First-principles data

Q: What does r2SCAN molecular dynamics give for one impact of a neutral 25 eV Ar atom on HF-dosed α-quartz SiO2(0001) (9.7 geminal silanols nm⁻², 2.8 HF nm⁻²) (incident along the normal, aimed at a point 0.1 Å from the highest Si atom, on a line that passes 1.57 Å from H 1.6 Å above the top and 1.78 Å from O 1.6 Å above the top, slab at 0 K, at the moment of the greatest force on the projectile) (remark: the total energy wasn't well conserved; one trajectory, not a mean)?
A: The kinetic energy of the projectile is 10.23 eV.